First-principles data

Within rev-vdW-DF2, the carbon-depositing step CCC* → C2* + C* on aluminum-terminated Al3Ta(110) (remark: this method missed its lab check; the surface itself rearranges) is found to have an activation barrier from the adsorbed reactant of 2.90 eV.
Within optB88-vdW//rev-vdW-DF2, the reaction CH2NC* → CH2* + CN* on Ni/Si-terminated NiSi(010) (axes b < a < c) (remark: the same calculation in rev-vdW-DF2 missed its lab check) is found to have an activation barrier from the adsorbed reactant of 1.06 eV.
the reaction Ti(C6H6)2* → Ti(C6H6)* + C6H6* on Si-terminated C54-TiSi2(111) precovered with 17.6 Si per nm² (1.82 nm² surface supercell) was studied in rev-vdW-DF2 (remark: this method missed its lab check on clean surfaces' barriers; the layer is metastable; DFT didn't follow the whole path), where its activation barrier from the adsorbed reactant equals 0.97 eV and its energy of the transition state relative to the gas-phase reactant equals -0.34 eV.
TaCl5* → TaCl4* + Cl* on the Si-terminated TaSi2(10-12) surface was studied in rev-vdW-DF2 (remark: this method missed its lab check), where its activation barrier from the adsorbed reactant equals 0.28 eV and its energy of the transition state relative to the gas-phase reactant equals -1.53 eV.
Within rev-vdW-DF2, the elementary step BCl3* + * → BCl2* + Cl* on Cu(111) (remark: this method missed its lab check) is found to have an activation barrier from the adsorbed reactant of 0.19 eV and an energy of the transition state relative to the gas-phase reactant of -0.22 eV.
the reaction SiC* → C* + Si* on Si-terminated NbSi2(10-12) was studied in rev-vdW-DF2 (remark: this method missed its lab check), where its activation barrier from the adsorbed reactant equals 1.36 eV.
CH2CHCHC* → CHCHCHC* + H* on Al/Sc-terminated Al3Sc(111) was studied in optB88-vdW//rev-vdW-DF2 (remark: the same calculation in rev-vdW-DF2 missed its lab check), where its activation barrier from the adsorbed reactant equals 0.86 eV.
Within optB88-vdW//rev-vdW-DF2, the reaction chd* → cyclo[CH2CHCHCHCHCH]* + H* on Al-terminated γ-TiAl(110) (chd: 1,3-cyclohexadiene) (remark: the same calculation in rev-vdW-DF2 missed its lab check) is found to have an activation barrier from the adsorbed reactant of 0.83 eV and an energy of the transition state relative to the gas-phase reactant of 0.15 eV.
Within rev-vdW-DF2, the elementary step MoOBr2* + * → MoBr2* + O* on Mo(111) (remark: this method missed its lab check) is found to have an activation barrier from the adsorbed reactant of 0.50 eV.
decomposition of adsorbed Ru(CO)3 to adsorbed Ru(CO)2 and adsorbed CO on the Ru(10-11) surface was studied in rev-vdW-DF2 (remark: this method missed its lab check; a ligand is bound by another atom than usual; the barrier may be too low, as DFT didn't follow the whole path; an earlier saddle may be higher), where its activation barrier from the adsorbed reactant equals 0.04 eV.
Within r2SCAN+rVV10//rev-vdW-DF2, the surface reaction cyclo[CH(SiCl2)CHCHCHCH](ads) → Cp(ads) + SiCl2(ads) on tetragonal MoSi2(112) with Si termination (remark: the same calculation in rev-vdW-DF2 missed its lab check; the surface itself rearranges) is found to have an activation barrier from the adsorbed reactant of 1.35 eV.
Within rev-vdW-DF2, SiClN(CH3)2_ad → SiN(CH3)2_ad + Cl_ad on PtSi (011) (Si-terminated, axes b < a < c) (remark: this method missed its lab check) is found to have an activation barrier from the adsorbed reactant of 0.77 eV.
the reaction CHC* → CH* + C* on Al-terminated θ-CuAl2(001) was studied in RPBE//rev-vdW-DF2 (remark: the surface itself rearranges), where its activation barrier from the adsorbed reactant equals 0.93 eV.
Within rev-vdW-DF2, the bond scission of adsorbed SiHCH3 that gives CH3* and SiH* on Si-terminated WSi2(112) with the tetragonal crystal structure (remark: this method missed its lab check; the surface itself rearranges) is found to have an activation barrier from the adsorbed reactant of 1.04 eV.
CH3CH(CH3)NH2* → CH3CH(CH3)NH* + H* on Al/Ni-terminated NiAl(110) was studied in r2SCAN+rVV10//rev-vdW-DF2 (remark: the same calculation in rev-vdW-DF2 missed its lab check), where its activation barrier from the adsorbed reactant equals 1.12 eV and its energy of the transition state relative to the gas-phase reactant equals -0.13 eV.
the reaction HBr* → Br* + H* on Mo/N-terminated β-Mo2N(001) was studied in RPBE//rev-vdW-DF2 (remark: the saddle is mainly another motion than the bond's breaking), where its activation barrier from the adsorbed reactant equals 0.05 eV and its energy of the transition state relative to the gas-phase reactant equals 0.00 eV.
Within r2SCAN+rVV10//rev-vdW-DF2, the reaction SiH3SiH2* → SiH3* + SiH2* on Si-terminated MnP-type RhSi(011) (axes b < a < c) (remark: the same calculation in rev-vdW-DF2 missed its lab check; an adsorbate has partly split; the saddle has no imaginary mode on a rigid slab; the saddle is mainly another motion than the bond's breaking) is found to have an activation barrier from the adsorbed reactant of 0.53 eV.
the reaction SiN(C(CH3)(NCH(CH3)2))(CH(CH3)2)* → iPr-amd* + Si* on Si-terminated CoSi2(111) (iPr-amd: N,N'-diisopropylacetamidinate) was studied in RPBE//rev-vdW-DF2 (remark: a much lower path may exist), where its activation barrier from the adsorbed reactant equals 2.06 eV.
the splitting of an adsorbed H2 molecule into 2 H adatoms on Ir(111) was studied in optB88-vdW//rev-vdW-DF2 (remark: the same calculation in rev-vdW-DF2 missed its lab check; a stray imaginary mode, so a lower structure may lie near; the saddle is mainly another motion than the bond's breaking), where its activation barrier from the adsorbed reactant equals 0.07 eV and its energy of the transition state relative to the gas-phase reactant equals 0.01 eV.
the elementary step CH3CH2CH2C* + * → CH3CH2CHC* + H* on Ni(111) was studied in RPBE//rev-vdW-DF2, where its activation barrier from the adsorbed reactant equals 0.95 eV.
decomposition of adsorbed CHOH to adsorbed CH and adsorbed OH on the W(110) surface was studied in rev-vdW-DF2 (remark: this method missed its lab check), where its activation barrier from the adsorbed reactant equals 0.04 eV.
the reaction Ti(N(CH3)2)2(NH2)Cl2* → Ti(N(CH3)2)2Cl2* + NH2* on N/Ti-terminated TiN(100) was studied in rev-vdW-DF2 (remark: this method missed its lab check), where its activation barrier from the adsorbed reactant equals 1.14 eV.
Within optB88-vdW//rev-vdW-DF2, CH3CH(CH2)CH3 transfer from Al(CH3CH(CH2)CH3)3F* to the Al-terminated RuAl(100) surface to give Al(CH3CH(CH2)CH3)2F* and CH3CH(CH2)CH3* (remark: the same calculation in rev-vdW-DF2 missed its lab check; only an estimate, as no saddle converged) is found to have an activation barrier from the adsorbed reactant of 1.00 eV.
Within RPBE//rev-vdW-DF2, the reaction BC* → B* + C* on Ni-terminated δ-Ni2Si(100) (axes b < a < c) is found to have an activation barrier from the adsorbed reactant of 1.06 eV.
the reaction RhCl(PF3)* → RhCl* + PF3* on Al/Rh-terminated RhAl(110) was studied in optB88-vdW//rev-vdW-DF2 (remark: the same calculation in rev-vdW-DF2 missed its lab check), where its activation barrier from the adsorbed reactant equals 0.81 eV.
CH3C(O)CHCCH* → CH2C(O)CHCCH* + H* on Al/Ir-terminated IrAl(110) was studied in rev-vdW-DF2 (remark: this method missed its lab check), where its activation barrier from the adsorbed reactant equals 0.95 eV.
Within optB88-vdW//rev-vdW-DF2, the reaction CH3CO* → CH3C* + O* on Rh(211) (remark: the same calculation in rev-vdW-DF2 missed its lab check) is found to have an activation barrier from the adsorbed reactant of 1.01 eV.
the reaction HCl* → Cl* + H* on Co/Si-terminated CoSi(100) was studied in rev-vdW-DF2 (remark: this method missed its lab check), where its activation barrier from the adsorbed reactant equals 0.09 eV and its energy of the transition state relative to the gas-phase reactant equals -0.37 eV.